DFT results

* AlGa₃O₈Zn₂ (space group No. 166): DFT (LDA) formation energy -2.33 eV/atom
* CNb₂ (space group No. 164), +0.8% biaxial strain in the (10-10) plane: PBEsol+DMFT largest lasting moment of a d shell in the paramagnet 0.051 μB, largest instantaneous moment of a d shell 1.683 μB, mass enhancement of the quasiparticles 1.081
* GaNiPtZr (space group No. 187): r2SCAN+SOC volume 15.9 Å³/atom
* AgAlSe₂ (space group No. 84): DFT-HSE06 formation energy -0.73 eV/atom